First-principles data

- beta-Ag₃VO₄: r2SCAN volumetric mass density 6.00 g cm⁻³, E_hull (compound itself excluded from the hull) 37 meV per atom, E_coh per atom 4.29 eV atom⁻¹
- cubic NaReO₃ (space group Fd3̄m), nonmagnetic calculation: r2SCAN volumetric mass density 6.40 g cm⁻³, E_coh per atom 5.09 eV atom⁻¹, N(EF) 0.88 per eV per atom